| Compound | System | Method | Remark | Result |
|---|---|---|---|---|
| gas-phase reaction MoBr3 → MoBr2 + Br | - | RPBE//PBE0-D3(BJ) | not checked against measurements | ΔH_298K of reaction 315.1 kJ/mol |
| gas-phase reaction WCl5 + HF → WFCl4 + HCl | - | r2SCAN-D4//PBE0-D3(BJ) | spin-orbit coupling is treated only roughly | ΔH_298K for the reaction -21.1 kJ/mol |
| gas-phase reaction Ru(chd)(CO)2 + Si(OH)3(Si(OH)3) → Ru(Si(OH)3)2(chd)(CO)2 | second reactant: a molecular model of an oxygen vacancy, which is an Si-Si bond; surface modeled: silica; chd: 1,3-cyclohexadiene | PW6B95-D3(BJ)//ωB97X-D3(BJ) | not checked against measurements | 298 K reaction enthalpy -172.3 kJ/mol |
| oxidative addition reaction Ir(acac)(g) + CH₃CH₂I(g) → Ir(C₂H₅)(acac)I(g) | acac: acetylacetonate | ωB97M-V//ωB97X-D3(BJ) | this method missed its lab check on transition metals' reaction enthalpies | 298 K reaction enthalpy -348.5 kJ/mol; reaction Gibbs energy Δ_rG at 100 °C and 1 bar -279.4 kJ/mol; reaction Gibbs energy Δ_rG at 200 °C and 1 bar -260.2 kJ/mol; reaction Gibbs energy Δ_rG at 300 °C and 1 bar -241.1 kJ/mol; reaction Gibbs energy Δ_rG at 400 °C and 1 bar -222.1 kJ/mol |
| the gas-phase reaction AlH2(hfac) → AlH(hfac) + H | hfac: hexafluoroacetylacetonate | optB88-vdW//PBE0-D3(BJ) | not checked against measurements | ΔH_298K of reaction 273.3 kJ/mol |
| the gas-phase oxidative addition RhCl(PF3) + NH3 → RhH(NH2)Cl(PF3) | - | PBE0-D3(BJ)//ωB97X-D3(BJ) | the same calculation in ωB97M-V missed its lab check on transition metals' reaction enthalpies; a species has a lower, rearranged form | 298 K reaction enthalpy -33.0 kJ/mol |
| gas-phase reaction Zn(acac)2 + H2O → Zn(OH)(acac) + Hacac | acac: acetylacetonato | ωB97M(2)//PBE0-D3(BJ) | not checked against measurements | ΔH_298K for the reaction 97.1 kJ/mol |
| gas-phase reaction RhCl(CO)2 → Rh(CO)2 + Cl | - | ωB97M(2)//PBE0-D3(BJ) | not checked against measurements | ΔH_298K of reaction 370.5 kJ/mol |
| the gas-phase reaction WF6 + SiH(OSiH3)3 → W(Si(OSiH3)3)F5 + HF | second reactant: a molecular model of a hydride; surface modeled: silica | r2SCAN-D4//ωB97X-D3(BJ) | not checked against measurements | 298 K reaction enthalpy 168.8 kJ/mol |
| gas-phase reaction Ti(NEt2)4 + SiH4 → TiH(NEt2)3 + SiH3(NEt2) | - | ωB97M(2)//PBE0-D3(BJ) | not checked against measurements | ΔH_298K for the reaction 48.8 kJ/mol |
| gas-phase reaction SnCl3(NEt2) → SnHCl3 + EtN=CHMe | - | PBE0-D3(BJ) | not checked against measurements | ΔH_298K for the reaction 90.2 kJ/mol; entropy of reaction, ΔS_rxn (T = 298 K, P = 1 bar) 180 J/(mol K) |
| gas-phase reaction CH3NHCCH → CHCNH + CH3 | - | rev-vdW-DF2//PBE0-D3(BJ) | - | ΔH_298K of reaction 264.6 kJ/mol |
| gas-phase reaction NbBr4 → NbBr3 + Br | - | r2SCAN-D4//PBE0-D3(BJ) | not checked against measurements | ΔH_298K of reaction 352.1 kJ/mol |
| exchange reaction SiH₂Cl₂(g) + AlI₃(g) → SiH₂ClI(g) + AlClI₂(g) | - | PW6B95-D3(BJ)//ωB97X-D3(BJ) | not checked against measurements | 298 K reaction enthalpy 7.8 kJ/mol |
| the gas-phase reaction HfI4 + Si(OH)(OSiH3)3 → Hf(OSi(OSiH3)3)I3 + HI | second reactant: a molecular model of a lone silanol; surface modeled: silica | ωB97M-V//ωB97X-D3(BJ) | not checked against measurements | 298 K reaction enthalpy -42.5 kJ/mol; reaction Gibbs energy Δ_rG at 100 °C and 1 bar -26.1 kJ/mol; reaction Gibbs energy Δ_rG at 200 °C and 1 bar -21.7 kJ/mol; reaction Gibbs energy Δ_rG at 300 °C and 1 bar -17.4 kJ/mol; reaction Gibbs energy Δ_rG at 400 °C and 1 bar -13.1 kJ/mol |
| gas-phase reaction Co(iPr-amd)2 + H2O → Co(OH)(iPr-amd) + HiPr-amd | iPr-amd: N,N'-diisopropylacetamidinato | ωB97M-V//PBE0-D3(BJ) | not checked against measurements | ΔH_298K for the reaction 69.2 kJ/mol; free energy change ΔG for the reaction at 298 K, 1 bar 51 kJ/mol; free energy change ΔG for the reaction at 500 K, 1 bar 37 kJ/mol; free energy change ΔG for the reaction at 700 K, 1 bar 22 kJ/mol |
| the gas-phase reaction AlH2(iPr-amd) → AlH(CH3CH(CH3)NC(CH2)NCH(CH3)CH3) + H2 | iPr-amd: N,N'-diisopropylacetamidinate | r2SCAN-D4//PBE0-D3(BJ) | not checked against measurements | ΔH_298K of reaction 160.0 kJ/mol |
| gas-phase reaction Ru(Me-amd)2(CO)2 + NH3 → Ru(NH2)(Me-amd)(CO)2 + HMe-amd | Me-amd: N,N'-dimethylacetamidinato | r2SCAN-D4//PBE0-D3(BJ) | not checked against measurements | ΔH_298K for the reaction 111.3 kJ/mol |
| gas-phase reaction SbH2(OEt) → SbH3 + MeCHO | - | ωB97M-V//PBE0-D3(BJ) in PySCF | not checked against measurements | ΔH_298K for the reaction 62.1 kJ/mol |
| the gas-phase reaction ZrCl3(OtBu) → ZrCl3(OH) + Me2C=CH2 | - | ωB97M(2)//PBE0-D3(BJ) | not checked against measurements | ΔH_298K for the reaction 91.0 kJ/mol |
| the gas-phase reaction SiMe3(NMe2) + H2O → SiMe2(NMe2)(OH) + CH4 | - | PBE0-D3(BJ) | - | ΔH_298K for the reaction -105.7 kJ/mol; entropy of reaction, ΔS_rxn (T = 298 K, P = 1 bar) -9 J/(mol K) |
| the gas-phase silylation Ir(acac)(cod) + SiH4 → Ir(SiH3)(cod) + Hacac | Hacac: acetylacetone (enol), acac: acetylacetonate, cod: 1,5-cyclooctadiene | r2SCAN-D4//ωB97X-D3(BJ) | not checked against measurements | 298 K reaction enthalpy 161.9 kJ/mol |
| the gas-phase reaction SiCl3(O2CH) → SiHCl3 + CO2 | - | ωB97M(2)//PBE0-D3(BJ) | not checked against measurements | ΔH_298K for the reaction 56.3 kJ/mol |
| gas-phase reaction MoCpEt(CO)3 + SiH4 → MoCpH(CO)3 + SiH3Et | - | ωB97M(2)//PBE0-D3(BJ) | not checked against measurements | ΔH_298K for the reaction -69.1 kJ/mol |